First-principles data

Calculations on tetragonal Sr2CuTe2F2 [P-4m2, no. 115] with r2SCAN yield a vibrational free energy (50 K) of 27 meV/atom, a vibrational free energy (100 K) of 22 meV/atom, a vibrational free energy (200 K) of 0.0 meV/atom, a vibrational free energy (298 K) of -34 meV/atom, a vibrational free energy (600 K) of -179 meV/atom and a vibrational free energy (1000 K) of -432 meV/atom.
Calculations on monoclinic CsSbO2 [C2/c, no. 15] (absolute temperature 300 K) with r2SCAN yield a lattice thermal conductivity (a) of 1.2 W/(m K), a lattice thermal conductivity (b) of 0.57 W/(m K) and a lattice thermal conductivity (c) of 2.4 W/(m K).
Calculations on electrons in Ba2ZnSi2O7 [C2/c] with r²SCAN + spin-orbit coupling yield a highest power factor over relaxation time (300 K) of 2.7 ×10¹⁰ W/(m K² s), a highest power factor over relaxation time (600 K) of 7.5 ×10¹⁰ W/(m K² s) and a highest power factor over relaxation time (900 K) of 13 ×10¹⁰ W/(m K² s).
Calculations on triclinic BaNpO4(OH)·H2O [P-1, no. 2] with r2SCAN yield a volume of 13.1 Å³ per atom.
Calculations on monoclinic TlBaAsS4 [P2_1/m, no. 11] with r²SCAN+rVV10 yield a highest phonon frequency of 446 cm-1, a highest longitudinal phonon frequency at gamma of 445 cm-1, a mean phonon frequency of 171 cm-1, a Debye temperature of the mean phonon frequency of 329 K, a widest phonon gap of 119 cm-1 and a zero point energy of 31.9 meV/atom.
With r2SCAN, we obtain for triclinic CsH3P2O6 [P-1, no. 2] (remark: without LO-TO splitting) a highest zone-center phonon of 2875 cm⁻¹.
Calculations on rhombohedral Sr3LaMn2Ti2O12 [R-3m, no. 166] with r²SCAN+U and HSE06 (remark: has imaginary modes) yield an electronic permittivity of 7.16, a refractive index of 2.68, a birefringence of 0.038, a reflectance below the gap of 0.208, an electronic polarisability of 37.7 Å³ per formula unit and a highest polar longitudinal frequency of 835 cm-1.
With r²SCAN and r²SCAN+rVV10, we obtain for monoclinic CdZnTeSe [Cc, no. 9] an electronic permittivity of 7.17, an ionic permittivity of 3.14, a refractive index of 2.68, a birefringence of 0.034, a reflectance below the gap of 0.208 and an electronic polarisability of 18.0 Å³ per formula unit.
Calculations on orthorhombic C8H20BNaO4 [P2_12_12, no. 18] with r²SCAN and r²SCAN+rVV10 yield an electronic permittivity of 2.12, a refractive index of 1.46, a birefringence of 0.037, a reflectance below the gap of 0.034, an electronic polarisability of 20.3 Å³ per formula unit and a highest polar longitudinal frequency of 3105 cm-1.
Calculations on conduction-band electrons in monoclinic Ba2Pd(AsO4)2 [C2/m, no. 12] with r²SCAN + spin-orbit coupling yield a Seebeck coefficient at 600 K (doping 1e+18 per cm³) of -746 μV/K, a Seebeck coefficient at 600 K (doping 1e+19 per cm³) of -547 μV/K, a Seebeck coefficient at 600 K (doping 1e+20 per cm³) of -348 μV/K and a Seebeck coefficient at 600 K (doping 1e+21 per cm³) of -141 μV/K.
With HSE06 + spin-orbit coupling, we obtain for FeSi-type PtGa a undoped Seebeck coefficient (300 K) of 19 μV/K, a undoped Seebeck coefficient (600 K) of 31 μV/K and a undoped Seebeck coefficient (900 K) of 38 μV/K.
With PBEsol + spin-orbit coupling, we obtain for tetragonal La2PtAuAl6 [P4mm, no. 99] an electron phonon coupling lambda of 0.37, a three lowest branches share of lambda of 18 %, a superconducting temperature of 0.15 K, a superconducting temperature anisotropic of 0.17 K, a superconducting temperature by McMillan's formula of 0.18 K and a superconducting temperature by Allen and Dynes formula of 0.18 K.
With HSE06 + spin-orbit coupling, we obtain for triclinic BiPd2O4 [P-1, no. 2] a undoped carriers of each sign (300 K) of 8.1e+15 per cm³, a undoped carriers of each sign (600 K) of 3.2e+18 per cm³ and a undoped carriers of each sign (900 K) of 2.8e+19 per cm³.
With r²SCAN+rVV10, we obtain for monoclinic CaY2Te2Se2 [P2/m, no. 10] a rms displacement along one axis at 298 K (Ca) of 0.104 Å, a rms displacement along one axis at 298 K (Y) of 0.096 Å, a rms displacement along one axis at 298 K (Te) of 0.096 Å and a rms displacement along one axis at 298 K (Se) of 0.098 Å.
Calculations on electrons in Ba(PF6)2 [P-4m2] with HSE06 + spin-orbit coupling yield a Seebeck coefficient at 900 K (doping 1e+18 per cm³) of -576 μV/K, a Seebeck coefficient at 900 K (doping 1e+19 per cm³) of -379 μV/K and a Seebeck coefficient at 900 K (doping 1e+20 per cm³) of -190 μV/K.
Calculations on Cd3ZnSe4 [P-43m] with r2SCAN yield a Frohlich coupling (hole) of 1.0 and a Frohlich coupling (electron) of 0.38.
With r2SCAN, we obtain for zinc-blende ZnSe [F-43m] (remark: signs depend on the cell's orientation) a second-harmonic coefficient (d14) of 23.3 pm/V.
With HSE06 + spin-orbit coupling, we obtain for monoclinic Ge3Se2S [C2/m, no. 12] a undoped Seebeck coefficient (300 K) of 178 μV/K, a undoped Seebeck coefficient (600 K) of 108 μV/K and a undoped Seebeck coefficient (900 K) of 77 μV/K.
With r²SCAN+U, we obtain for orthorhombic CdVO3 [Pnma, no. 62] a rms displacement along one axis at 0 K (Cd) of 0.039 Å, a rms displacement along one axis at 0 K (V) of 0.038 Å and a rms displacement along one axis at 0 K (O) of 0.059 Å.
Calculations on orthorhombic InAlSeS2 [Cmc2_1, no. 36] with r²SCAN+rVV10 and r²SCAN yield a largest shear thickness coupling k2 of 1.3 %, a largest clamped film e31f of 0.22 C/m² and a largest harvesting figure of 0.63 GPa.
With r2SCAN, we obtain for tetragonal AgGaAl4S8 [P-42m, no. 111] a largest Pockels coefficient of 1.52 pm/V, a largest n3r of 16.3 pm/V and a largest n3r over the permittivity along the field of 2.20 pm/V.
Calculations on orthorhombic Al3Te3I [Pnma, no. 62] (absolute temperature 300 K) with r²SCAN+rVV10 yield a lattice thermal conductivity within one 100 nm grain (a) of 0.45 W/(m K), a lattice thermal conductivity within one 100 nm grain (b) of 4.7 W/(m K) and a lattice thermal conductivity within one 100 nm grain (c) of 0.32 W/(m K).
With r2SCAN, we obtain for orthorhombic CsVOF4 [Pnma, no. 62] (remark: has imaginary modes) an electronic permittivity of 2.40, a refractive index of 1.55, a birefringence of 0.018, a reflectance below the gap of 0.046, an electronic polarisability of 9.23 Å³ per formula unit and a highest polar longitudinal frequency of 1086 cm-1.
Calculations on orthorhombic MnTeO3 [Pnma, no. 62] with r²SCAN+U yield a formation energy of -1.55 eV per atom.